Computed values

## cyclo-C(CH2CH3)(O)CCCCH_ads at the Ru(10-15) surface
RPBE//rev-vdW-DF2 results
remark: the same calculation in rev-vdW-DF2 missed its lab check
ΔEf (vs. CH4(g), H2O(g), H2(g)): 9.48 eV